Calculated properties

When orthorhombic HfZr2Co3Zn3In3 in Imm2 (biaxial ε_∥ = +1.5%, (001) plane) is calculated with optB88-vdW, the strain energy is 1.640 meV/atom and the average in-plane stress (tensile positive) is 1.157 GPa. We ran SOGGA11 on Sn2GeSe3 in P3m1 (-0.8% biaxial strain in the (11-20) plane) (remark: doubtful) and found that its strain energy is 1.508 meV/atom and its average in-plane stress (tensile positive) is -1.057 GPa. When tetragonal VRhZn in P4/nmm (biaxial ε_∥ = -1%, (001) plane) is calculated with DFT-r2SCAN, the strain energy is 2.251 meV/atom and the average in-plane stress (tensile positive) is -2.636 GPa. We ran DFT-PBEsol on monoclinic Pb3S2Se in C2/c (biaxial ε_∥ = -0.8%, (001) plane) and found that its strain energy is 0.856 meV/atom and its average in-plane stress (tensile positive) is -0.644 GPa. We ran DFT-PBEsol on rhombohedral K4ZnSb2 in R-3m (biaxial ε_∥ = +1%, (10-10) plane) and found that its strain energy is 0.803 meV/atom and its average in-plane stress (tensile positive) is 0.305 GPa. We ran DFT-PBEsol on LaNbO4 in I41/a (+3% uniaxial strain along [001]) and found that its strain energy is 4.744 meV/atom and its uniaxial tensile stress (negative in compression) is 3.618 GPa. We ran DFT-r2SCAN on monoclinic ZnCd2C3N6 in C2/m (biaxial ε_∥ = +1%, (010) plane) and found that its strain energy is 1.729 meV/atom and its average in-plane stress (tensile positive) is 2.238 GPa. We ran DFT (LDA) on MgO in Fm-3m (+1% uniaxial strain along [111]) and found that its strain energy is 1.019 meV/atom and its uniaxial tensile stress (negative in compression) is 3.507 GPa. When rhombohedral Ga3Al2PAs4 in R3m (-2.4% strain along [11-20], no Poisson relaxation) is calculated with DFT-r2SCAN, the strain energy is 6.220 meV/atom and the uniaxial tensile stress (negative in compression) is -3.804 GPa. We ran MACE-MPA-0 (machine-learned potential) on tetragonal AgCuMgSnTe4 in I-4 (-1% uniaxial deformation along [001]) and found that its strain energy is 0.220 meV/atom and its uniaxial tensile stress (negative in compression) is -0.210 GPa. We ran MACE-MPA-0 (machine-learned potential) on rhombohedral NiB4 in R-3m (biaxial ε_∥ = +1%, (0001) plane) and found that its strain energy is 1.632 meV/atom and its average in-plane stress (tensile positive) is 3.558 GPa. We ran PET-MAD-S 1.6+D3(BJ) (machine-learned potential) on orthorhombic InGaTe3 in Cmc21 (+3% uniaxial deformation along [100]) and found that its strain energy is 4.491 meV/atom and its uniaxial tensile stress (negative in compression) is 1.463 GPa.